Calculated properties

formula  space group  method  result
CdSeO4  Pmn21, No. 31  DFT-HSE06  computed least direct gap 4.35 eV; computed band gap with spin-orbit coupling 4.23 eV
C4H12Co2N2O8P2  P-1  DFT-HSE06  computed least direct gap 5.24 eV